anisotropic Eliashberg theory in r2SCAN predicts that NdZn2Ge2 [I4/mmm, no. 139] has a superconducting temperature by anisotropic Eliashberg theory in r2SCAN of 4.3 K.
anisotropic Eliashberg theory in r2SCAN gives TaPdPt2 [I4/mmm, no. 139] a superconducting temperature by anisotropic Eliashberg theory in r2SCAN of 0.0 K.
anisotropic Eliashberg theory in r2SCAN predicts that TiPt5Hg2 [P4/mmm, no. 123] has a superconducting temperature by anisotropic Eliashberg theory in r2SCAN of 0.0 K.
anisotropic Eliashberg theory in r2SCAN predicts that Nd2GeSe [P4/mmm] has a superconducting temperature by anisotropic Eliashberg theory in r2SCAN of 0.0 K.
anisotropic Eliashberg theory in r2SCAN gives Sc3Ti5N8 [R-3m, no. 166] a superconducting temperature by anisotropic Eliashberg theory in r2SCAN of 4.4 K.
anisotropic Eliashberg theory in r2SCAN predicts that ScPd2Si [Cmcm, no. 63] has a superconducting temperature by anisotropic Eliashberg theory in r2SCAN of 0.1 K.
anisotropic Eliashberg theory in r2SCAN gives Sc3Si5 [P-62m, no. 189] a superconducting temperature by anisotropic Eliashberg theory in r2SCAN of 2.4 K.
anisotropic Eliashberg theory in r2SCAN predicts that ScMgTiB6 [P6/mmm, no. 191] has a superconducting temperature by anisotropic Eliashberg theory in r2SCAN of 43.5 K.
anisotropic Eliashberg theory in r2SCAN gives Nb2B2C [R-3m] a superconducting temperature by anisotropic Eliashberg theory in r2SCAN of 12.0 K.
anisotropic Eliashberg theory in r2SCAN predicts that Ti4N3 [I4/mmm] has a superconducting temperature by anisotropic Eliashberg theory in r2SCAN of 4.4 K.
anisotropic Eliashberg theory in r2SCAN predicts that Pd8AuGe2 [C2/m, no. 12] has a superconducting temperature by anisotropic Eliashberg theory in r2SCAN of 0.0 K.
anisotropic Eliashberg theory in r2SCAN predicts that NiAl2 [Fm-3m, no. 225] has a superconducting temperature by anisotropic Eliashberg theory in r2SCAN of 0.0 K.